Simulation summary

Within r²SCAN, triclinic TlHSeO3 in P-1, #2 is found to have an effective electron mass at 3° to the [011] direction of 0.52 m0, an effective mass of conduction electrons along a direction inclined 11° to the reciprocal lattice vector a* of 0.78 m0 and an effective electron mass at 15° to the [01−1] direction of 0.93 m0.
monoclinic CuSe2Cl in P21/c, #14 was studied in r2SCAN+rVV10, where its electron m* (∥ b) equals 0.65 m0, its effective electron mass at 7° to the [101] direction equals 0.89 m0 and its effective electron mass at 17° to the [10−1] direction equals 1.9 m0.
Within r2SCAN+rVV10, orthorhombic CsMnPuS3 in Cmcm, #63 is found to have an effective mass of electrons along the crystallographic c axis of 0.54 m0, a me* along a of 2.0 m0 and an electron m* (∥ b) of 22 m0.
HgNpCl3 in P-1 was studied in r2SCAN+rVV10, where its effective electron mass at 24° to the [101] direction equals 14 m0 and its effective electron mass at 23° to the [110] direction equals 29 m0.
Rb2U3NbO12 in C2/m was studied in r2SCAN+U, where its electron m* (∥ b) equals 11 m0.
TlIn2PuI6 in R3 was studied in r2SCAN+rVV10, where its conduction-band effective mass parallel to the ab plane equals 32 m0 and its effective mass of electrons along the crystallographic c axis equals 26 m0.
monoclinic ordered Na1.5Li0.5NpN3 in C2/m, #12 was studied in r²SCAN, where its electron m* (∥ b) equals 3.1 m0, its me* at 5° from a equals 3.6 m0 and its electron effective mass at 5° from c* equals 9.9 m0.
orthorhombic LiBaLaTe3 in Cmcm, #63 was studied in r2SCAN+rVV10, where its me* along a equals 0.34 m0, its electron m* (∥ b) equals 0.58 m0 and its effective mass of electrons along the crystallographic c axis equals 0.79 m0.
AtCl3 in Cmc21 was studied in r2SCAN+rVV10, where its electron m* (∥ b) equals 1.2 m0, its effective mass of electrons along the crystallographic c axis equals 1.2 m0 and its me* along a equals 6.8 m0.
Within r2SCAN+U, trigonal MnBPO4(OH)2 in P3221, #154 is found to have a conduction-band effective mass parallel to the ab plane of 0.56 m0 and an effective mass of electrons along the crystallographic c axis of 0.57 m0.
triclinic TlAg2MoCl8 in P-1, #2 was studied in r2SCAN+U+rVV10, where its electron mass 11° off the c-axis equals 1.7 m0, its effective electron mass at 24° to the [1−10] direction equals 1.9 m0 and its effective electron mass at 4° to the [110] direction equals 5.3 m0.
Within r2SCAN+rVV10, monoclinic Rb2HfBr4F2 in C2/m, #12 is found to have an electron m* (∥ b) of 0.77 m0 and an effective electron mass at 19° to the [10−1] direction of 4.8 m0.
Within r²SCAN, Rb2KTlF4 in P2/m is found to have an effective mass of conduction electrons along a direction inclined 7° to the reciprocal lattice vector a* of 0.57 m0, an electron m* (∥ b) of 0.64 m0 and an electron mass 7° off the c-axis of 1.1 m0.
Within r2SCAN+rVV10, orthorhombic Rb4AtBr3 in Cmmm, #65 is found to have a me* along a of 0.35 m0, an effective mass of electrons along the crystallographic c axis of 0.36 m0 and an electron m* (∥ b) of 0.36 m0.
Within r2SCAN+rVV10, orthorhombic NaInNpS4 in Imma, #74 is found to have an electron m* (∥ b) of 3.4 m0 and an effective mass of electrons along the crystallographic c axis of 43 m0.
Within r2SCAN+rVV10, orthorhombic C3H10N2O5 in Pna21, #33 is found to have a me* along a of 2.1 m0, an effective mass of electrons along the crystallographic c axis of 11 m0 and an electron m* (∥ b) of 12 m0.
ScI3 in R-3 was studied in r2SCAN+rVV10, where its conduction-band effective mass parallel to the ab plane equals 2.2 m0 and its effective mass of electrons along the crystallographic c axis equals 7.0 m0.
Within r2SCAN+rVV10, RbTlGa2I4 in P2/m is found to have an effective mass of electrons in the [101] direction of 0.23 m0, an electron m* (∥ b) of 0.29 m0 and an effective mass of electrons in the [10−1] direction of 0.87 m0.
Within r2SCAN+U, Cu2Co3O8 in P-1 is found to have an effective mass of electrons (20° from the normal to the a–c plane) of 1.0 m0, a me* at 3° from a of 5.1 m0 and a me* (⊥ ab) of 38 m0.
Rb3UPu3S8 in R-3m was studied in r2SCAN+rVV10, where its conduction-band effective mass parallel to the ab plane equals 5.2 m0.
monoclinic GdO2 in C2/m, #12 was studied in r²SCAN, where its me* at 41° from a equals 0.86 m0, its electron m* (∥ b) equals 1.9 m0 and its electron effective mass at 41° from c* equals 10 m0.
Within r2SCAN+rVV10, CsLiCeTe3 in P21/m is found to have an electron m* (∥ b) of 31 m0.
monoclinic FeO(SO4) in C2/c, #15 was studied in r2SCAN+U, where its electron mass 2° off the c-axis equals 1.3 m0, its electron m* (∥ b) equals 21 m0 and its effective mass of conduction electrons along a direction inclined 2° to the reciprocal lattice vector a* equals 39 m0.
Within r²SCAN, CsNaSnF6 in P312 is found to have a conduction-band effective mass parallel to the ab plane of 0.72 m0 and an effective mass of electrons along the crystallographic c axis of 0.77 m0.